[DD-PBE0 on HSE06 geometries] BN (space group F4̄3m), Co_B, charge -1, spin 3/2, about Td symmetry, nucleus: B with 4 N at 1.50 to 1.58 Å, 2.59 Å from the atom with the most spin, mean of 12 alike: isotropic hyperfine parameter a for ¹¹B = 0.34 MHz, ¹¹B anisotropic hyperfine constant b (A∥ = a + 2b) = 1.22 MHz, ¹¹B quadrupolar coupling constant C_Q = -0.62 MHz, net spin within the atom's Voronoi cell = 0.008 electrons